Computed values

| Formula | Theory | Remark | Result |
|---|---|---|---|
| ScGa2 on top of ZnO(000-1) | r2SCAN meta-GGA | - | interface energy -2.91 J/m² |
| crystalline Ru3Pt/Al2O3 interface, with 4.5 O/nm² at the interface | r2SCAN meta-GGA | a learned potential made the glass; this method failed its lab check | effective work function 5.847 eV |
| rhombohedral Y2C(0001)/rhombohedral Al2O3(0001) interface | r²SCAN+rVV10 | - | shortest distance across 2.71 Å; interface dipole 1.95 eV |
| LaSi on top of Si(001) | r²SCAN with HSE06 band edges | this method failed its lab check | electron barrier 0.22 eV; hole barrier 0.90 eV |